DFT results

With HSE06, we obtain for 211 MAX phase vanadium aluminum carbide a density of states within about 0.2 eV of the Fermi level of 0.430 states/eV per atom. With rev-vdW-DF2, we obtain for tetragonal ZrW2B2 (I4/mmm) a density of states within about 0.2 eV of the Fermi level of 0.305 states/eV per atom. With HSE06, we obtain for tetragonal MoGaSb (I4mm) a density of states within about 0.2 eV of the Fermi level of 0.065 states/eV per atom. With r²SCAN, we obtain for hexagonal TiSn (P63/mmc) a density of states within about 0.2 eV of the Fermi level of 0.507 states/eV per atom and a mean Fermi velocity of 3.296 10⁵ m/s. Calculations on orthorhombic AlTaPt2 (Pmm2) (on the lattice of MgTaPt2) with r²SCAN-L yield a density of states within about 0.2 eV of the Fermi level of 0.483 states/eV per atom and a mean Fermi velocity of 4.470 10⁵ m/s. With HSE06, we obtain for monoclinic Ag3PdNi (P2/m) (at 8 GPa) a density of states within about 0.2 eV of the Fermi level of 0.240 states/eV per atom. Calculations on hexagonal PdWP2 (P63/mmc) (on the lattice of NiWP2) with HSE06 yield a density of states within about 0.2 eV of the Fermi level of 0.178 states/eV per atom. Calculations on Sn3S (R-3c) with MS1 yield a density of states within about 0.2 eV of the Fermi level of 0.510 states/eV per atom. Calculations on LaAuCuGa (R3m) with SG4 yield a density of states within about 0.2 eV of the Fermi level of 0.661 states/eV per atom and a mean Fermi velocity of 3.971 10⁵ m/s. Calculations on tetragonal SrMgZrPt2 (I-4m2) (on the lattice of SrMgTiPt2) with r²SCAN+SOC yield a density of states within about 0.2 eV of the Fermi level of 0.681 states/eV per atom. Calculations on orthorhombic ZrNbN2 (Pmma) (on the lattice of TaNbN2) with GGA-PBEsol yield a density of states within about 0.2 eV of the Fermi level of 0.368 states/eV per atom. Calculations on hexagonal Pt (platinum) (P63/mmc) with rSCAN yield a density of states within about 0.2 eV of the Fermi level of 1.657 states/eV per atom and a mean Fermi velocity of 3.576 10⁵ m/s. Calculations on tetragonal W3GeSi2 (P4/mmm) with HSE06 yield a density of states within about 0.2 eV of the Fermi level of 0.763 states/eV per atom. With r²SCAN, we obtain for trigonal Ga4PSb3 (P3m1) a density of states within about 0.2 eV of the Fermi level of 0.035 states/eV per atom. With rVV10, we obtain for Bi2Te3-type indium(III) telluride a density of states within about 0.2 eV of the Fermi level of 0.323 states/eV per atom. With GGA-PBEsol, we obtain for hexagonal WRh3 (P63/mmc) a density of states within about 0.2 eV of the Fermi level of 0.731 states/eV per atom.